First-principles data

CaCo2Ga3 (space group Cmcm), Cd substituting for Ga (9-fold site), 1 in 12 by HSE06 -> substitution energy E_sub 1.56 eV
Nb2Te (space group P4/nmm), S substituting for Te, 1 in 8 by r2SCAN+SOC (remark: doubtful: it includes the strain energy of another functional's geometry) -> substitution energy E_sub -1.37 eV